Computed values

β-silicon nitride, magnesium at the silicon position (Mg(Si)), charge 0, spin 1, about Cs symmetry, nucleus: Si with 4 N at 1.72 to 1.73 Å, 4.12 Å from the atom with the most spin, mean of 3 alike by DD-PBE0 on HSE06 geometries (remark: the isotropic part lacks core polarization) -> isotropic ²⁹Si hyperfine parameter A_iso 13.7 MHz, A_dip(²⁹Si) (A∥ = A_iso + 2A_dip) 0.15 MHz
dissociation of adsorbed CO2 into adsorbed CO and O on O-precovered Ir(111) (9.7 O atoms per nm²), 1.03 nm² cell by harmonic transition-state theory on RPBE//rev-vdW-DF2 (remark: the layer rearranges into a higher form than its reference, and a lower one may exist; the search may have missed a lower arrangement of the layer) -> log10 of the backward rate constant in site⁻¹ s⁻¹ at 300 °C and unit coverages 6.0, log10(reaction probability per collision from the gas) at 300 °C, site blocking by the layer ignored -25.7
amorphous In-Zn oxide (In:Zn = 1:2), O atom (bonded to 4 Zn; 3.77 Å from the defect) at an O vacancy holding two H (charge 0; as two H on metals; the missing O was bonded to 2 In and 2 Zn; nearest metals Zn at 1.9 Å, In at 2.1 Å, In at 2.2 Å, Zn at 3.0 Å and Zn at 3.3 Å) by HSE06 on r²SCAN geometries (remark: such values missed their lab check; a learned potential made the glass) -> C_Q(¹⁷O) -0.88 MHz
bare Mo(110), C atom (in C4F4; bonded to 2 F and C, and to Mo of the surface) of reacted hexafluorobutadiene (split into C4F4 (on Mo) and 2 × F (on Mo)), coverage 0.89 per nm² by PBEsol ΔSCF on r²SCAN+rVV10 geometries (remark: its lab check passed, but had no case like this; other products may be lower) -> binding energy Eb of the carbon 1s level with respect to the Fermi energy after calibration to one experimental line 287.18 eV
body-centered cubic niobium, vacancy-mediated platinum diffusion on the niobium sublattice, path: the lowest for long-range travel by PBEsol (remark: an unconfirmed saddle) -> migration energy ΔEm 1.50 eV
α-Al2O3 (R-3c), Cu on Al's site, in its lowest form at each charge by HSE06 (remark: the supercell may bias an open shell's anisotropy; not checked against measurements) -> lowest principal value of the force dipole tensor at defect charge q = 0 (positive when it dilates the crystal) 3.3 eV, intermediate principal elastic dipole component, charge 0 (sign convention: positive = expansive) 3.7 eV, P1 in the 0 charge state (elastic dipole principal values ordered P1 ≥ P2 ≥ P3, positive for dilatation of the crystal) 3.7 eV
diamond cubic silicon (Fd-3m), arsenic-nitrogen pair (As(Si)–N(i)), charge 0, Cs symmetry, atom: the defect's N, with 3 Si as neighbours by r2SCAN -> highest local vibrational mode (LVM) frequency with only this atom allowed to move 910 1/cm, single-atom vibrational frequency along the axis of intermediate stiffness with all other atoms frozen 553 1/cm, lowest vibrational wavenumber from the single-atom partial Hessian (all other atoms frozen) 247 1/cm
wurtzite AlN with Fe on 4.17% of the cation sites, stress-free, one quasi-random Al46Fe2N48 cell by r²SCAN+rVV10 -> (Z*11 + Z*22)/2 of Al, mean, with axis 3 along c 2.55 e, mean Born dynamical charge of Al along [0001] or [001] (c axis) 2.70 e, (Z*11 + Z*22)/2 of Fe, mean, with axis 3 along c 2.12 e, mean Born dynamical charge of Fe along [0001] or [001] (c axis) 2.36 e, (Z*11 + Z*22)/2 of N, mean, with axis 3 along c -2.53 e, mean Born dynamical charge of N along [0001] or [001] (c axis) -2.69 e
reaction AlH(Cp)* → Al(Cp)* + H* on Al/Co-terminated CoAl(110) by harmonic transition-state theory on RPBE//rev-vdW-DF2 -> log10 of the forward rate constant in s⁻¹ at 200 °C 12.8, log10 of the forward rate constant in s⁻¹ at 300 °C 12.8, log10 of the forward rate constant in s⁻¹ at 400 °C 12.9, log10 of the backward rate constant in site⁻¹ s⁻¹ at 300 °C and unit coverages 1.0
gaseous SeF3⁺, cation of: selenium trifluoride by ωB97M-V//ωB97X-D3(BJ) -> ground-state multiplicity 1
free-standing wurtzite (P6_3mc) ZnO(10-10) slab with 3 cation layers, bare by HSE06 on r²SCAN+rVV10 geometries (remark: not checked against measurements) -> specific surface energy (mean of both faces) 1.00 J m-2, formation energy E_f with respect to bulk wurtzite (P63mc) 348.1 meV per cation, absolute vacuum-level difference between the two surfaces 0.01 eV
pair of neutral Os atoms in vacuum, lowest electronic state found, relative to the separate atoms by scalar-relativistic ωB97M-V (remark: not checked against measurements; lacks spin-orbit coupling, which matters here) -> interaction potential at an internuclear distance of 1.8 Å 0.419 eV, interaction potential at an internuclear distance of 2 Å -1.529 eV
amorphous In-Ga-Zn oxide (In:Ga:Zn = 5:1:6), In atom (bonded to 5 O; 3.13 Å from the defect) at interstitial H (charge +1; as a hydroxyl; nearest metals Zn at 2.5 Å, In at 2.6 Å, In at 2.7 Å, In at 3.1 Å and Ga at 3.2 Å) by r2SCAN (remark: not checked against measurements; a learned potential made the glass; without the cell's charged background, about 0.2 eV higher per unit of positive charge; with the core hole its sign may differ) -> In 1s binding energy shift without final-state effects, relative to the In average in the defect-free film 0.08 eV, In 1s binding energy shift in the initial-state approximation, relative to the same atom without the defect 0.08 eV
Zr2InC MAX phase by r²SCAN + Boltzmann transport with electron-phonon scattering (remark: this method missed its lab check) -> ρa(295 K), phonon-limited 11.0 μΩ cm, electrical resistivity due to phonon scattering at 295 K, current along c 61.9 μΩ cm, phonon-limited electrical resistivity at 295 K from the direction-averaged conductivity 15.2 μΩ cm, electron mean free path λ at 295 K, from the ρλ product and the phonon-limited resistivity 13.9 nm
monoclinic IGZO (P2/m), lithium-zinc pair (Li(Zn)–Zn(Ga)), with its cations ordered, in its lowest form at each charge by HSE06 (remark: the supercell may bias an open shell's anisotropy; it may have changed its form; not checked against measurements) -> defect level E(0/-1) − Ev, (001) biaxial strain of -2% 0.654 eV, defect level E(0/-1) − Ev, (001) biaxial strain of +2% 0.876 eV
GaMe3 adsorbed on amorphous HfO2 with 6.7 OH per nm², coverage 0.84 per nm², intact by r²SCAN+rVV10 (remark: one small patch, and a learned potential made the glass) -> shortest bond from adsorbate Ga to surface O 2.05 Å, largest Ga-C bond length change upon adsorption 0.046 Å